Computed values

When NiRuSbO<sub>6</sub> (P-31c) is calculated with r²SCAN+U, the ΔE to next VB (same spin) is 0.00 eV.

When C20H40Cl2CoN8O6 (P-1) is calculated with r²SCAN+rVV10, the ΔE to next VB (same spin) is 0.20 eV and the E<sub>VBM</sub> − E<sub>VBM</sub>(opposite spin) is 0.24 eV.

We ran r²SCAN+rVV10 on CsLiMnTe<sub>2</sub> (cesium lithium manganese telluride) (I-4m2) and found that its ΔE to next VB (same spin) is 0.38 eV.

When Sr3YCrO6 (R-3c) is calculated with r²SCAN+U, the ΔE to next VB (same spin) is 0.00 eV.

We ran r²SCAN+U on NaCoGaF6 (P-31c) and found that its ΔE to next VB (same spin) is 0.00 eV and its E<sub>VBM</sub> − E<sub>VBM</sub>(opposite spin) is 0.88 eV.

We ran r²SCAN+U+rVV10 on RbTlMnBr4 (P21/m) and found that its ΔE to next VB (same spin) is 0.00 eV.

When C<sub>12</sub>H<sub>16</sub>Cu<sub>3</sub>N<sub>16</sub>O<sub>2</sub> (C2/m) is calculated with r²SCAN+rVV10, the ΔE to next VB (same spin) is 0.00 eV.

When PaOCl (R-3m) is calculated with r²SCAN+rVV10, the ΔE to next VB (same spin) is 0.03 eV.

We ran r²SCAN on K<sub>2</sub>IrH<sub>6</sub> (potassium iridium hydride) (Fm-3m) and found that its ΔE to next VB (same spin) is 0.00 eV and its E<sub>VBM</sub> − E<sub>VBM</sub>(opposite spin) is 0.09 eV.

We ran r²SCAN+rVV10 on Cs<sub>2</sub>NpBr<sub>6</sub> (cesium neptunium bromide) (Fm-3m) and found that its ΔE to next VB (same spin) is 0.00 eV.

We ran r²SCAN+U on Na2TlMnO4 (P2/m) and found that its ΔE to next VB (same spin) is 0.93 eV.

When CaAg<sub>2</sub>InCl<sub>8</sub> (calcium silver indium chloride) (P2/m) is calculated with r²SCAN+rVV10, the ΔE to next VB (same spin) is 0.09 eV.